First-principles data

Crystal; Space group; Case; experiment; Method; Remark; Result
ordered Al₀.₅Ga₀.₅N; P3m1, No. 156; Al-site Sc (site 3 of 3), on 1 of 12 sublattice sites; -; rVV10; -; "computed largest gap near EF 2.633 eV; computed HOMO-LUMO energy gap ΔEHL 2.633 eV"
monoclinic hafnium dioxide(010) surface; P2₁/c, No. 14; slab thickness = 5.2 Å; HfO2 (phase not stated): electron affinity = 2.5 eV; RPBE; -; EA 1.94 eV
Ge4STe3; Cm; Ga substituting for Ge (site 1 of 3), 12.5% Ga; -; DFT-r2SCAN; -; "lattice parameter along the a axis 11.86 Å; cell length b 8.099 Å; lattice constant c 4.429 Å; mean nearest-neighbor distance dNN of the dopant site 2.541 Å; relative change in mean atomic volume -0.766 %"
ordered Zr₀.₅Ti₀.₅SeTe; -; neutral Se antisite on the Te site (next to 1 Ti and 2 Zr) in a sheet, supercell size: 36 atoms; -; DFT-PBE; -; "thickness d from the bottommost to the topmost atom 3.388 Å; average outward relaxation of the first-neighbor shell around the defect -0.038 Å; maximum host-atom displacement 0.054 Å"
β-cobalt(001) surface; -; slab thickness = 14.0 Å; bulk Co (A1, Fm-3m): band gap = 0 eV (metallic, no gap); vdW-DF-cx; -; computed bandgap energy 0.00 eV
BiPt₂P₃; P2₁, No. 4; -; -; PET-OMat-S (machine-learned potential); -; E_form -0.40 eV atom⁻¹
CaFCl; P63/mmc; (11-20) surface, 9.8 Å film; -; r²SCAN+rVV10; -; IP 6.76 eV
Al; Fm-3m; (311) surface, 8.5 Å film; Al (Fm-3m): mean surface energy = 0.98 J/m² (crystal-vapor); r²SCAN+D3(BJ); doubtful: it includes the strain energy of another functional's geometry; γ_surf 1.36 J m-2
wurtzstannite MnCu₂GeS₄; -; -; -; RPBE; -; magnetization M 0.62 μB per atom
NbWS2Te2; Cm; sheet, 1 layer; -; r²SCAN+D3(BJ); doubtful; electron work function 4.90 eV
gray arsenic; R-3m, No. 166; -; bulk modulus = 59 GPa; rev-vdW-DF2; -; bulk elastic modulus 49 GPa
InAl4GaN6; Cm; -; -; PBE+D3(BJ); -; average electron effective mass 0.26 m₀